Simulation summary

r2SCAN meta-GGA gives orthorhombic GeMg2Rh2 in #71 a field gradient Vzz (Ge) of 21.7 ×10²¹ V/m², a field gradient's asymmetry (Ge) of 0.51, a quadrupole coupling size (Ge) of 103 MHz and a highest NQR line (Ge) of 16.8 MHz.
r2SCAN meta-GGA predicts that Y3AsS6 in Cmc21 has a field gradient Vzz (As) of -12.1 ×10²¹ V/m², a field gradient's asymmetry (As) of 0.45, a quadrupole coupling size (As) of 90.8 MHz and a highest NQR line (As) of 46.9 MHz.
r2SCAN+rVV10 predicts that trigonal Br6CdInK in #163 has a field gradient Vzz (K) of -0.51 ×10²¹ V/m², a field gradient's asymmetry (K) of 0.00, a quadrupole coupling size (K) of 0.748 MHz, a highest NQR line (K) of 0.374 MHz, a field gradient Vzz (Cd) of 0.46 ×10²¹ V/m² and a field gradient's asymmetry (Cd) of 0.00.
r2SCAN meta-GGA gives Ta2Ru5P in Pbam a field gradient Vzz (Ta) of -10.1 ×10²¹ V/m², a field gradient's asymmetry (Ta) of 0.03, a quadrupole coupling size (Ta) of 773 MHz, a highest NQR line (Ta) of 166 MHz, a field gradient Vzz (P) of 4.75 ×10²¹ V/m² and a field gradient's asymmetry (P) of 0.41.
r2SCAN meta-GGA predicts that orthorhombic O4PoSe in #46 has a field gradient Vzz (Po) of -58.1 ×10²¹ V/m², a field gradient's asymmetry (Po) of 0.36, a field gradient Vzz (Se) of -36.0 ×10²¹ V/m² and a field gradient's asymmetry (Se) of 0.05.
r2SCAN meta-GGA predicts that Tm2Ni21B6 in Fm-3m has a field gradient Vzz (Tm) of 0.00 ×10²¹ V/m², a field gradient Vzz (B) of 0.22 ×10²¹ V/m², a field gradient's asymmetry (B) of 0.00, a quadrupole coupling size (B) of 0.211 MHz and a highest NQR line (B) of 0.106 MHz.
r2SCAN+U predicts that orthorhombic O4PbPu in #57 has a field gradient Vzz (Pb) of -15.0 ×10²¹ V/m² and a field gradient's asymmetry (Pb) of 0.21.
r2SCAN meta-GGA predicts that orthorhombic Ac2CuLaS5 in #36 has a field gradient Vzz (La) of -8.46 ×10²¹ V/m², a field gradient's asymmetry (La) of 0.78, a quadrupole coupling size (La) of 42.1 MHz, a highest NQR line (La) of 8.44 MHz, a field gradient Vzz (Cu) of 3.29 ×10²¹ V/m² and a field gradient's asymmetry (Cu) of 0.03.
r2SCAN+U predicts that rhombohedral CrFe2O12P3 in #167 has a field gradient Vzz (P) of 2.25 ×10²¹ V/m² and a field gradient's asymmetry (P) of 0.48.
r2SCAN meta-GGA predicts that tetragonal AlCoFeSe4 in #91 has a field gradient Vzz (Co) of -1.67 ×10²¹ V/m², a field gradient's asymmetry (Co) of 0.77, a quadrupole coupling size (Co) of 17.0 MHz, a highest NQR line (Co) of 3.40 MHz, a field gradient Vzz (Fe) of 13.0 ×10²¹ V/m² and a field gradient's asymmetry (Fe) of 0.50.
r2SCAN+U+rVV10 gives monoclinic Br6MgMnTl2 in #14 a field gradient Vzz (Mn) of -0.39 ×10²¹ V/m², a field gradient's asymmetry (Mn) of 0.61, a quadrupole coupling size (Mn) of 3.15 MHz and a highest NQR line (Mn) of 0.888 MHz.
r2SCAN meta-GGA gives MgZr2N3 in Pnma a field gradient Vzz (Mg) of 0.23 ×10²¹ V/m², a field gradient's asymmetry (Mg) of 0.94, a quadrupole coupling size (Mg) of 1.13 MHz and a highest NQR line (Mg) of 0.301 MHz.
r2SCAN+rVV10 gives beta-thallium tellurite a field gradient Vzz (Te) of -44.6 ×10²¹ V/m² and a field gradient's asymmetry (Te) of 0.06.
r2SCAN+rVV10 predicts that triclinic HgO6Pb2S in #2 has a field gradient Vzz (S) of -0.35 ×10²¹ V/m², a field gradient's asymmetry (S) of 0.36, a quadrupole coupling size (S) of 0.584 MHz and a highest NQR line (S) of 0.298 MHz.
r2SCAN meta-GGA predicts that tetragonal InRu2Sc in #123 has a field gradient Vzz (Sc) of 0.19 ×10²¹ V/m², a field gradient's asymmetry (Sc) of 0.00, a quadrupole coupling size (Sc) of 0.992 MHz, a highest NQR line (Sc) of 0.213 MHz, a field gradient Vzz (Ru) of -2.68 ×10²¹ V/m² and a field gradient's asymmetry (Ru) of 0.27.
r2SCAN meta-GGA predicts that tetragonal Ge2Mn2Th in #139 has a field gradient Vzz (Th) of 1.85 ×10²¹ V/m², a field gradient's asymmetry (Th) of 0.00, a quadrupole coupling size (Th) of 139 MHz, a highest NQR line (Th) of 41.7 MHz, a field gradient Vzz (Mn) of -1.19 ×10²¹ V/m² and a field gradient's asymmetry (Mn) of 0.00.
r2SCAN meta-GGA gives tetragonal Fe5HfZr4 in #123 a field gradient Vzz (Hf) of 5.14 ×10²¹ V/m², a field gradient's asymmetry (Hf) of 0.00, a quadrupole coupling size (Hf) of 419 MHz and a highest NQR line (Hf) of 89.7 MHz.
r2SCAN meta-GGA gives CoPt6Ge in Fmmm a field gradient Vzz (Co) of -3.40 ×10²¹ V/m², a field gradient's asymmetry (Co) of 0.94, a quadrupole coupling size (Co) of 34.6 MHz, a highest NQR line (Co) of 6.70 MHz, a field gradient Vzz (Ge) of 3.48 ×10²¹ V/m² and a field gradient's asymmetry (Ge) of 0.91.
r2SCAN meta-GGA gives rhombohedral Cd2ILiO6 in #148 a field gradient Vzz (Li) of -0.006 ×10²¹ V/m², a field gradient's asymmetry (Li) of 0.00, a quadrupole coupling size (Li) of 0.0061 MHz, a highest NQR line (Li) of 0.0031 MHz, a field gradient Vzz (Cd) of 14.2 ×10²¹ V/m² and a field gradient's asymmetry (Cd) of 0.00.
r2SCAN meta-GGA gives orthorhombic Ag7SnZn5 in #44 a field gradient Vzz (Sn) of 4.61 ×10²¹ V/m² and a field gradient's asymmetry (Sn) of 0.52.
r2SCAN+rVV10 predicts that orthorhombic S2TeY2 in #71 has a field gradient Vzz (Y) of 2.00 ×10²¹ V/m², a field gradient's asymmetry (Y) of 0.33, a field gradient Vzz (Te) of -6.69 ×10²¹ V/m², a field gradient's asymmetry (Te) of 0.53, a field gradient Vzz (S) of 0.25 ×10²¹ V/m² and a field gradient's asymmetry (S) of 0.56.
r2SCAN meta-GGA gives cubic Al5S8Zn in #216 a field gradient Vzz (Zn) of 0.00 ×10²¹ V/m².
r2SCAN+rVV10 predicts that Cs6MgCl8 in Fm-3m has a field gradient Vzz (Cs) of 9.56 ×10²¹ V/m², a field gradient's asymmetry (Cs) of 0.61, a quadrupole coupling size (Cs) of 0.793 MHz, a highest NQR line (Cs) of 0.163 MHz and a field gradient Vzz (Mg) of 0.00 ×10²¹ V/m².
r2SCAN meta-GGA predicts that TaNi12Ga3 in P4/mmm has a field gradient Vzz (Ta) of 2.87 ×10²¹ V/m², a field gradient's asymmetry (Ta) of 0.00, a quadrupole coupling size (Ta) of 220 MHz and a highest NQR line (Ta) of 47.2 MHz.